The (010) surface of Ag2HgGeSSe3 (space group Cm) (16.6 Å film) was studied in PET-MAD-S 1.6+D3(BJ) (machine-learned potential), where its surface energy equals 0.4 J/m^2. Within PET-OMAD-S (machine-learned potential), a (100)-oriented surface of Zr₂PdSe₆ (space group C2/m, No. 12) (thickness t = 9.9 Å) is found to have a surface energy of 0.6 J/m^2. A (101̄0)-oriented surface of ZnBi₂O₆ (space group P3̄1m, No. 162) (thickness t = 9.5 Å) was studied in optPBE-vdW (remark: doubtful: it includes the strain energy of another functional's geometry), where its surface energy equals 1.4 J/m^2. A (010)-oriented surface of V₃C (space group Cmcm, No. 63) (thickness t = 12.6 Å) was studied in HISS (remark: doubtful: it includes the strain energy of another functional's geometry), where its surface energy equals 3.2 J/m^2. Within PET-OMAD-S+D3(BJ) (machine-learned potential), a (100)-oriented surface of In₃Al₂AsSb₄ (space group C2, No. 5) (thickness t = 9.9 Å) is found to have a surface energy of 0.9 J/m^2. Within DFT-PBEsol, a (100)-oriented surface of AlB₂As₃ (space group I4̄m2, No. 119) (thickness t = 8.9 Å) is found to have a surface energy of 1.0 J/m^2. Within DFT-r2SCAN, a (101̄0)-oriented surface of Mg₃La₃Ir₂Au (space group P6̄2m, No. 189) (thickness t = 6.5 Å) is found to have a surface energy of 1.0 J/m^2. A (010)-oriented surface of Nb₅V (space group C2/m, No. 12) (thickness t = 20.4 Å) was studied in DFT-PBEsol, where its surface energy equals 2.3 J/m^2. The (010) surface of La2PdNiCu (space group P21/m) (8.3 Å film) was studied in DFT-r2SCAN, where its surface energy equals 1.1 J/m^2. A (100)-oriented surface of TaNbIn (space group I4mm, No. 107) (thickness t = 8.7 Å) was studied in DFT-HSE06 (remark: doubtful: it includes the strain energy of another functional's geometry), where its surface energy equals 2.4 J/m^2. Within HISS, a (101̄1)-oriented surface of BaMg₂Ag₂Ga₂ (space group R3̄m, No. 166) (thickness t = 11.6 Å) (remark: doubtful: it includes the strain energy of another functional's geometry) is found to have a surface energy of 0.9 J/m^2. A (100)-oriented surface of InAl₂N₃ (space group Imm2, No. 44) (thickness t = 9.6 Å) was studied in PET-OMat-S (machine-learned potential), where its surface energy equals 1.8 J/m^2. Within EAM (force field), the (0001) surface of Ta2MoCo9 (space group P-3m1) (18.6 Å film) is found to have a surface energy of 2.2 J/m^2. A (112̄0)-oriented surface of V₂CGe (space group R3m, No. 160) (thickness t = 5.9 Å) was studied in DFT-PBEsol, where its surface energy equals 2.8 J/m^2. The (110) surface of AuSb (space group Fm-3m) (10.0 Å film) was studied in DFT-PBEsol, where its surface energy equals 0.8 J/m^2. A (100)-oriented surface of Ni₂CuIn (space group I4̄m2, No. 119) (thickness t = 5.6 Å) was studied in DFT-PBEsol, where its surface energy equals 1.8 J/m^2. A (100)-oriented surface of Tl₂ZnSnSe₄ (space group I4̄2m, No. 121) (thickness t = 8.0 Å) was studied in DFT-PBEsol, where its surface energy equals 0.2 J/m^2. A (100)-oriented surface of CaGa₂SiN₄ (space group I4̄2m, No. 121) (thickness t = 12.3 Å) was studied in DFT-HSE06, where its surface energy equals 2.4 J/m^2. A (010)-oriented surface of TaNbCo₂ (space group P2₁/m, No. 11) (thickness t = 3.9 Å) was studied in DFT-r2SCAN, where its surface energy equals 2.6 J/m^2. A (001)-oriented surface of V₄AlSe₈ (space group F4̄3m, No. 216) (thickness t = 15.1 Å) was studied in PET-OMat-S (machine-learned potential), where its surface energy equals 0.2 J/m^2. Within PET-OMat-S (machine-learned potential), a (010)-oriented surface of Ag₂Al (space group P2₁/m, No. 11) (thickness t = 10.4 Å) is found to have a surface energy of 0.9 J/m^2. A (112̄0)-oriented surface of Sc₄GaGeC₂ (space group P6̄m2, No. 187) (thickness t = 4.9 Å) was studied in MACE-MPA-0 (machine-learned potential), where its surface energy equals 1.4 J/m^2. Within DFT-HSE06, a (001)-oriented surface of CaIrO₃ (space group Pnma, No. 62) (thickness t = 5.3 Å) (remark: doubtful: it includes the strain energy of another functional's geometry) is found to have a surface energy of 1.4 J/m^2. Within DFT (LDA), a (010)-oriented surface of B₃PAsSb (space group Cm, No. 8) (thickness t = 5.1 Å) (remark: doubtful: it includes the strain energy of another functional's geometry) is found to have a surface energy of 1.7 J/m^2.